DFT results

ωB97M-V//ωB97X-D3(BJ) predicts that the gas-phase dissociation SiH2(OMe2)⁺ → SiH2 + Me2O⁺ (remark: not checked against measurements) has an energy change on dissociation at 0 K of 3.63 eV.

r²SCAN with semicore states gives an In atom (bonded to 5 O at 2.06 to 2.15 Å) in amorphous In-Ga oxide (In:Ga = 1:1) (defect-free, quenched sample 1) (remark: such values missed their lab check, which had only other elements; a learned potential made the glass) a ¹¹⁵In C_Q of 287 MHz.

rev-vdW-DF2 predicts that a layer of surface-bound O atoms on (021)-oriented ZrSi2 with silicon termination (unit cell with c < a < b) (0.92 nm² cell) (remark: the surface itself rearranges; lies above a mixture of thinner and denser layers in rev-vdW-DF2) has a work function for an areal density of 13.1 adsorbates per nm² of 5.27 eV and a q_Bader per adsorbate (average, 13.1 nm⁻²) of -1.50 e.

r²SCAN predicts that Nb on Sn's site in rutile SnO2 [P42/mnm] (charge +1, atom: Sn with 6 O at 2.04 to 2.12 Å, 3.2 Å from the defect) has a ground-state q_Bader(Sn) of 2.58 e and a change in Sn Bader charge relative to the perfect crystal of 0.00 e.